Simulation summary

a single Nb adatom at a B step (with a triangular microfacet) of Cu(111); RPBE (remark: the same calculation in r2SCAN+rVV10 missed its lab check on metal adatoms; the adatom is metastable, as it's lower once it enters or rearranges the surface; functionals disagree on its spin); energy change on adsorbing a free atom at the step's foot (negative if bound) -3.958 eV